First-principles data

Task: estimate the PBEsol result for La<sub>2</sub>GaCoO<sub>6</sub> (#148) (cell parameters taken from La<sub>2</sub>InGaO<sub>6</sub>).
Answer: electron spin polarization in an energy window around E<sub>F</sub> -63.71 % and largest single-site spin moment (m<sub>max</sub>) 2.723 Bohr magnetons

Task: estimate the LDA+U result for Na<sub>8</sub>SF<sub>6</sub> (#148).
Answer: computed E<sub>g</sub> (direct) 2.688 eV

Task: estimate the HSE06 result for Na<sub>2</sub>Al<sub>2</sub>SeS<sub>3</sub> (#1).
Answer: computed band gap E<sub>g</sub> 4.23 eV

Task: estimate the HSE06 result for Sc<sub>6</sub>GaN<sub>7</sub> (#148).
Answer: computed E<sub>g</sub> (direct) 2.540 eV